First-principles data

r²SCAN+U run on MoF3 (Pm-3m) finished: number of electrons in occupied 4d states per Mo atom = 3.8, VBM-referenced center of mass of the occupied Mo 4d partial DOS = -2.36 eV, number of electrons in occupied 2p states per F atom = 5.6, VBM-referenced center of mass of the occupied F 2p partial DOS = -4.54 eV
r2SCAN meta-GGA run on ZnPdGaO4 (C2/m) finished: number of electrons in occupied 4p states per Ga atom = 0.7, Ga 4p-band center vs. E_F (occupied states) = -5.95 eV, number of electrons in occupied 2p states per O atom = 5.0, O 2p-band center vs. E_F (occupied states) = -4.81 eV
r2SCAN meta-GGA run on Ca3Pd2Si4 (C2/m) finished: number of electrons in occupied 4d states per Pd atom = 9.4, Pd 4d-band center vs. E_F (occupied states) = -3.69 eV, number of electrons in occupied 3p states per Si atom = 3.3, Si 3p-band center vs. E_F (occupied states) = -2.81 eV
r2SCAN meta-GGA run on K2BaPb3O8 (R3m) finished: number of electrons in occupied 6p states per Pb atom = 0.9, VBM-referenced center of mass of the occupied Pb 6p partial DOS = -2.75 eV, number of electrons in occupied 2p states per O atom = 5.0, VBM-referenced center of mass of the occupied O 2p partial DOS = -1.39 eV
r2SCAN meta-GGA run on HfCo5P2 (Immm) finished: number of electrons in occupied 5d states per Hf atom = 3.1, Hf 5d-band center vs. E_F (occupied states) = -3.14 eV, number of electrons in occupied 3d states per Co atom = 7.9, Co 3d-band center vs. E_F (occupied states) = -2.09 eV, number of electrons in occupied 3p states per P atom = 3.7, P 3p-band center vs. E_F (occupied states) = -5.80 eV
r²SCAN+U run on Mg2Ni3O8 (P63mc) finished: number of electrons in occupied 3d states per Ni atom = 7.9, VBM-referenced center of mass of the occupied Ni 3d partial DOS = -4.23 eV, number of electrons in occupied 2p states per O atom = 5.0, VBM-referenced center of mass of the occupied O 2p partial DOS = -3.25 eV
r2SCAN meta-GGA run on Cs11K3 (Immm) finished: number of electrons in occupied 5p states per Cs atom = 6.0, Cs 5p-band center vs. E_F (occupied states) = -11.30 eV, number of electrons in occupied 3p states per K atom = 6.0, K 3p-band center vs. E_F (occupied states) = -16.42 eV
r²SCAN+rVV10 run on Li2PuI6 (P-31m) finished: number of electrons in occupied 6d states per Pu atom = 2.4, number of electrons in occupied 5f states per Pu atom = 5.1, VBM-referenced center of mass of the occupied Pu 5f partial DOS = -1.26 eV, number of electrons in occupied 5p states per I atom = 5.3, VBM-referenced center of mass of the occupied I 5p partial DOS = -1.36 eV
r2SCAN meta-GGA run on CsBaPO4 (Pnma) finished: number of electrons in occupied 5p states per Cs atom = 5.9, VBM-referenced center of mass of the occupied Cs 5p partial DOS = -6.18 eV, number of electrons in occupied 5p states per Ba atom = 5.9, VBM-referenced center of mass of the occupied Ba 5p partial DOS = -10.55 eV, number of electrons in occupied 3p states per P atom = 1.1, VBM-referenced center of mass of the occupied P 3p partial DOS = -4.23 eV
r2SCAN meta-GGA run on Nb2Ni2Au (P4/mbm) finished: number of electrons in occupied 4d states per Nb atom = 4.4, Nb 4d-band center vs. E_F (occupied states) = -2.74 eV, number of electrons in occupied 3d states per Ni atom = 8.7, Ni 3d-band center vs. E_F (occupied states) = -2.68 eV, number of electrons in occupied 5d states per Au atom = 9.5, Au 5d-band center vs. E_F (occupied states) = -5.32 eV
r2SCAN meta-GGA run on CaY2Cu4Ga2 (C2/m) finished: number of electrons in occupied 4d states per Y atom = 2.1, Y 4d-band center vs. E_F (occupied states) = -2.16 eV, number of electrons in occupied 3d states per Cu atom = 9.7, Cu 3d-band center vs. E_F (occupied states) = -3.41 eV, number of electrons in occupied 4s states per Ga atom = 1.3, Ga 4s-band center vs. E_F (occupied states) = -6.87 eV
r2SCAN meta-GGA run on Tl3In(AsO4)2 (C2/m) finished: number of electrons in occupied 6s states per Tl atom = 1.8, VBM-referenced center of mass of the occupied Tl 6s partial DOS = -2.99 eV, number of electrons in occupied 6p states per Tl atom = 0.6, VBM-referenced center of mass of the occupied Tl 6p partial DOS = -3.17 eV, number of electrons in occupied 5s states per In atom = 0.5, VBM-referenced center of mass of the occupied In 5s partial DOS = -6.08 eV